Simulation summary

At the DFT-r2SCAN level, intermetallic Y3Mg8 in #166 shows an optical dielectric constant (real part, 633 nm) of -5.5 and an imaginary part of the dielectric function at 633 nm of 20.
According to DFT-r2SCAN, MgRh2B (magnesium rhodium boride) in #51 has an optical dielectric constant (real part, 633 nm) of -2.0 and an imaginary part of the dielectric function at 633 nm of 16.
At the DFT-r2SCAN level, intermetallic ScHfZrRh in #99 shows an optical dielectric constant (real part, 633 nm) of -2.3 and an imaginary part of the dielectric function at 633 nm of 20.
At the DFT-r2SCAN level, LaPt5Si3 (lanthanum platinum silicide) in #63 shows an optical dielectric constant (real part, 633 nm) of 3.4 and an imaginary part of the dielectric function at 633 nm of 18.
At the DFT-r2SCAN level, intermetallic La2RuAu in #38 shows an optical dielectric constant (real part, 633 nm) of 0.32 and an imaginary part of the dielectric function at 633 nm of 18.
At the DFT-r2SCAN level, intermetallic Zr6ZnAl in #123 shows an optical dielectric constant (real part, 633 nm) of -3.4 and an imaginary part of the dielectric function at 633 nm of 23.
At the DFT-r2SCAN level, intermetallic HfTiMoAl in #99 shows an optical dielectric constant (real part, 633 nm) of 12 and an imaginary part of the dielectric function at 633 nm of 24.
According to DFT-r2SCAN, Ti10ZnSb5 (titanium zinc antimonide) in #97 has an optical dielectric constant (real part, 633 nm) of 0.03 and an imaginary part of the dielectric function at 633 nm of 15.
At the DFT-r2SCAN level, intermetallic SrCu2Ga in #166 shows an optical dielectric constant (real part, 633 nm) of -9.1 and an imaginary part of the dielectric function at 633 nm of 6.2.
According to DFT-r2SCAN, CuTaS2 (copper tantalum sulfide) in #194 has an optical dielectric constant (real part, 633 nm) of 13 and an imaginary part of the dielectric function at 633 nm of 13.
According to DFT-r2SCAN, SrPt3As (strontium platinum arsenide) in #107 has an optical dielectric constant (real part, 633 nm) of -1.2 and an imaginary part of the dielectric function at 633 nm of 17.
According to DFT-r2SCAN, TaVNi in Imma has an optical dielectric constant (real part, 633 nm) of -0.55 and an imaginary part of the dielectric function at 633 nm of 27.
According to DFT-r2SCAN, CuAg4Ga2 in Cmmm has an optical dielectric constant (real part, 633 nm) of -14 and an imaginary part of the dielectric function at 633 nm of 21.
At the DFT-r2SCAN level, intermetallic TiWCrMn in #216 shows an optical dielectric constant (real part, 633 nm) of 15 and an imaginary part of the dielectric function at 633 nm of 33.
At the DFT-r2SCAN level, Co5PtS8 (cobalt platinum sulfide) in #216 shows an optical dielectric constant (real part, 633 nm) of 5.8 and an imaginary part of the dielectric function at 633 nm of 16.
According to r2SCAN+rVV10, InCu2Bi2O4Te2 in #139 has an optical dielectric constant (real part, 633 nm) of 7.6 and an imaginary part of the dielectric function at 633 nm of 2.2.
At the DFT-r2SCAN level, Pt5PbSi (platinum lead silicide) in #123 shows an optical dielectric constant (real part, 633 nm) of -0.96 and an imaginary part of the dielectric function at 633 nm of 38.
According to DFT-r2SCAN, V2AuC (vanadium gold carbide) in #166 has an optical dielectric constant (real part, 633 nm) of -3.0 and an imaginary part of the dielectric function at 633 nm of 33.
According to DFT-r2SCAN, Rh2SnP in P21/c has an optical dielectric constant (real part, 633 nm) of 10 and an imaginary part of the dielectric function at 633 nm of 23.
According to DFT-r2SCAN, Mg4Au2Ge (magnesium gold germanide) in #166 has an optical dielectric constant (real part, 633 nm) of -12 and an imaginary part of the dielectric function at 633 nm of 27.
At the DFT-r2SCAN level, intermetallic Sr2Ga3Al5 in #115 shows an optical dielectric constant (real part, 633 nm) of 7.4 and an imaginary part of the dielectric function at 633 nm of 33.
At the DFT-r2SCAN level, intermetallic Nb6W2Mo in #12 shows an optical dielectric constant (real part, 633 nm) of -4.0 and an imaginary part of the dielectric function at 633 nm of 25.
At the DFT-r2SCAN level, intermetallic ScAgGa2 in #62 shows an optical dielectric constant (real part, 633 nm) of 4.9 and an imaginary part of the dielectric function at 633 nm of 31.
According to DFT-r2SCAN, intermetallic SrRhZn in #62 has an optical dielectric constant (real part, 633 nm) of -0.24 and an imaginary part of the dielectric function at 633 nm of 17.
According to DFT-r2SCAN, intermetallic LaMgSn2 in #123 has an optical dielectric constant (real part, 633 nm) of -8.6 and an imaginary part of the dielectric function at 633 nm of 14.
According to DFT-r2SCAN, intermetallic W5RhIr6 in #71 has an optical dielectric constant (real part, 633 nm) of 2.2 and an imaginary part of the dielectric function at 633 nm of 37.
At the DFT-r2SCAN level, intermetallic Ba3Au in #123 shows an optical dielectric constant (real part, 633 nm) of -5.2 and an imaginary part of the dielectric function at 633 nm of 12.
At the DFT-r2SCAN level, intermetallic ZrRh6In5 in #65 shows an optical dielectric constant (real part, 633 nm) of 5.7 and an imaginary part of the dielectric function at 633 nm of 19.
According to r2SCAN+rVV10, NiMnSe2 (nickel manganese selenide) in #123 has an optical dielectric constant (real part, 633 nm) of 11 and an imaginary part of the dielectric function at 633 nm of 16.
According to DFT-r2SCAN, AgBi3O6 in Cmc21 has an optical dielectric constant (real part, 633 nm) of 5.2 and an imaginary part of the dielectric function at 633 nm of 3.7.
According to DFT-r2SCAN, Nb2NiSi2 (niobium nickel silicide) in #71 has an optical dielectric constant (real part, 633 nm) of 3.5 and an imaginary part of the dielectric function at 633 nm of 19.
At the DFT-r2SCAN level, NaPd3H2 in Cmmm shows an optical dielectric constant (real part, 633 nm) of -0.32 and an imaginary part of the dielectric function at 633 nm of 15.